Computed values

When the reaction Hf(NEtMe)4 → C12H31HfN4* + H* (by C-H scission; Hf(NEtMe)4 = tetrakis(ethylmethylamido)hafnium) at a full inhibitor layer of butanethiol (bound by BuSH → C4H9S* + ½ H2; 6.1 per nm²) on W(110) (clean surface) (1.48 nm² cell) is calculated with optB88-vdW//r2SCAN+rVV10 (remark: not checked against measurements; from a constrained structure, not a true saddle), the transition-state energy relative to the separated reactants is 5.88 eV, the reaction barrier from the adsorbed state is 6.68 eV and the TS energy on the inhibited surface relative to that on the uninhibited surface, each at its best site is 8.60 eV.
We ran optB88-vdW//r2SCAN+rVV10 on GeCl4 adsorbed on a-HfO2 with an OH site density of 6.7 sites/nm² (1.19 nm² cell) (remark: not checked against measurements; one patch of a glass that a learned potential made) and found that its non-dissociative adsorption energy (negative if bound) is -1.19 eV.
We ran transition-state theory on rev-vdW-DF2//r2SCAN+rVV10 on the reaction HfCp2Me2 → Hf(C5H5)Me2* + C5H5* (HfCp2Me2 = bis(cyclopentadienyl)dimethylhafnium) at a full inhibitor layer of butanethiol (bound by BuSH → C4H9S* + ½ H2; 5.7 per nm²) on Ru(0001) (clean surface) (1.57 nm² cell, gas at 10 Pa) (remark: not checked against measurements; a surface atom is drawn up, over an unknown barrier; from a constrained structure, not a true saddle; with estimated vibrations) and found that its log10 of the rate constant from the adsorbed state in s⁻¹ at 250 °C is -53.1.
We ran ωB97M-V//r2SCAN+rVV10 on the reaction Ru(EtCp)2 → RuC14H17* + H* (Ru(EtCp)2 = bis(ethylcyclopentadienyl)ruthenium) at a full inhibitor layer of (dimethylamino)trimethylsilane (bound by SiMe3(NMe2) → SiC3H9* + C2H6N*; 0.7 per nm²) on dried amorphous SiO2, with strained, exposed Si and 1.4 free OH per nm² (1.45 nm² cell) (remark: not checked against measurements; one patch of a glass that a learned potential made; the slab has a lower form) and found that its ΔEr for forming the adsorbed products from the non-interacting reactants is -0.30 eV.
We ran ωB97M-V//r2SCAN+rVV10 on the reaction [C8H17O3P]H* + Ru(EtCp)2 → [C8H17O3P]Ru(EtCp)* + EtCpH (Ru(EtCp)2 = bis(ethylcyclopentadienyl)ruthenium) at a full inhibitor layer of octylphosphonic acid (bound by OctPO3H2 + NH2* → PC8H18O3* + NH3; 4.3 per nm²), less one molecule per cell, on a-Si3N4 surface bearing 4.3 NH2 groups and 4.3 NH groups per nm² (1.16 nm² cell) (remark: not checked against measurements; its edge-sharing tetrahedra may be unusually reactive; one patch of a glass that a learned potential made; the reference layer relaxed to a lower form; the slab has a lower form) and found that its ΔEr for forming the adsorbed products from the non-interacting reactants is 0.91 eV.
When tris(cyclopentadienyl)lanthanum adsorbed on bare TiN(100) (1.16 nm² cell) is calculated with optB88-vdW//r2SCAN+rVV10 (remark: not checked against measurements), the non-dissociative adsorption energy (negative if bound) is -1.30 eV.
We ran transition-state theory on optB88-vdW//r2SCAN+rVV10 on the reaction [C4H9S]* + Hf(NMe2)4 → NMe2* + [C4H9S]Hf(NMe2)3 (Hf(NMe2)4 = tetrakis(dimethylamido)hafnium) at a full inhibitor layer of butanethiol (bound by BuSH → C4H9S* + H*; 3.6 per nm²) on clean CoSi2(111) terminated by a Si-Co-Si trilayer (1.10 nm² cell, gas at 10 Pa) (remark: not checked against measurements; a higher saddle may lie on the way; from a constrained structure, not a true saddle; the true top may be higher; with estimated vibrations) and found that its log10 of the rate constant from the adsorbed state in s⁻¹ at 250 °C is -28.2.
We ran transition-state theory on r2SCAN+rVV10 on MoCl5 adsorbed on a full inhibitor layer of acetylacetone (enol) (bound by Hacac + OH* → C5H7O2* + H2O; 3.1 per nm²) on a-Ta2O5 with an OH site density of 4.7 sites/nm² (1.27 nm² cell) (remark: not checked against measurements; one patch of a glass that a learned potential made; the slab has a lower form; with estimated vibrations) and found that its log10 of the prefactor of molecular desorption in s⁻¹ at 400 °C is 17.4 and its log10 of the rate constant for non-dissociative desorption in s⁻¹ at 550 °C is 11.5.